Calculated properties

* CaZrO3 (010) with a c-BN (100) overlayer: r2SCAN+rVV10 W_sep 2.96 J m-2, minimum distance across the interface d_min 1.38 Å, interface dipole 1.43 eV
* TiW (100) [bcc (100)]/MgO (100) contact: r2SCAN+rVV10 with HSE06 band edges (remark: this method failed a lab check: a barrier's change between two metals on one substrate) φ_Bn 1.94 eV, φ_Bp 4.75 eV
* CaF2 (111) on top of Rb2PtCl6 (111): r2SCAN+rVV10 with HSE06 band edges barrier height for holes going from CaF2 to Rb2PtCl6 -1.59 eV, barrier height for electrons going from Rb2PtCl6 to CaF2 4.89 eV
* NaI (100) on top of SrAgP (10-12): r2SCAN+rVV10 with HSE06 band edges barrier height for holes going from NaI to SrAgP -3.62 eV, barrier height for electrons going from SrAgP to NaI -0.0898 eV